Calculated properties

zinc blende Al0.75Sc0.25N co-doped with 8.33% Ca and 8.33% Hf on the cation sites, fully relaxed, single Al28Sc12Hf4Ca4N48 SQS by HSE06 on r2SCAN+rVV10 geometries (remark: not checked against measurements) → valence-band-edge shift from the wurtzite phase, referenced to the anions -0.13 eV, CBM relative to wurtzite CBM (aligned at the anions) -0.38 eV
α-cristobalite SiO2(101) surface with 4.9 single silanol groups per nm², band of the C-C stretch of CH bonded to two C and Hf (the higher in wavenumber of 2 such; 2 modes per cell) at the reacting site before the step O-Hf(C5H5)(OH)2* + H2O → O-Hf(OH)3* + CpH (earlier: HfCp(NMe2)3 binds at O-H and loses NMe2 as HNMe2, then H2O replaces the grafted group's NMe2 with OH, releasing HNMe2 (twice)), 1.6 nm² per periodic cell by rev-vdW-DF2 (remark: not checked against measurements) → IR intensity per cell with the field normal to the surface 0.0 km/mol
amorphous indium gallium zinc oxide with an atomic ratio of In:Ga:Zn = 1:1:4, O atom (of a hydroxyl; neighbours Zn at 1.99 Å (which has 4 O), In at 2.17 Å (6 O), Ga at 2.27 Å (5 O); H at 0.982 Å; 0.98 Å from the defect) at interstitial H (charge +1; as a hydroxyl; nearest metals Zn at 2.3 Å, Ga at 2.6 Å, Ga at 2.7 Å, In at 2.9 Å and Zn at 2.9 Å), smeared by 1 eV, energy axis anchored to the peak position measured for ZnO by LAK with a full core hole on r2SCAN geometries (remark: such values missed their lab check; a learned potential made the glass) → leading-edge position of the O K-edge XAS at σ_abs = 0.25 Mb 533.79 eV, centre of gravity of the oxygen K-edge X-ray absorption spectrum over 528–548 eV 539.42 eV, O K-edge XAS peak position (1st of 3 peaks) 536.2 eV, photon energy of O K-edge absorption peak 2 of 3 538.5 eV, E_peak (O K-edge absorption, peak 3 of 3) 543.3 eV
α-Al2O3 in R-3c, complex formed by a Si-on-Al substitution and a C-on-O substitution, charge +1, spin 1, about C1 symmetry, nucleus: O with 4 Al at 1.86 to 1.99 Å, 2.68 Å from the atom with the most spin by r2SCAN on HSE06 geometries → nuclear quadrupole coupling constant of ¹⁷O 2.07 MHz, spin density integrated over the atom's Voronoi cell 0.043 electrons